Simulation summary

Compound & Symmetry & Functional & Energy of formation [eV/atom] \\
\hline
silver copper sulfide (AgCuS) & Cmcm, orthorhombic & HSEsol & -0.22 \\
Hf$_2$InN & P6$_3$/mmc, hexagonal & DFT-r2SCAN & -1.14 \\
Fe3Ir13 & Amm2 & DFT-r2SCAN & -0.06 \\
Mg3CdTe4 & P-43m & r2SCAN+rVV10 & -0.90 \\